SevenNet-l3i5 (machine-learned potential) run on Fe4RuMn5 (space group P4/mmm) (remark: doubtful: it relaxed to a cell whose proportions differ from the given one's by over 8%) finished: V/N = 11.2 Å³ per atom
DFT (PBEsol) run on Bi3Al4Sb (space group I4mm) (remark: without LO-TO splitting) finished: highest phonon wavenumber at q = 0 (without LO–TO splitting) = 308 cm⁻¹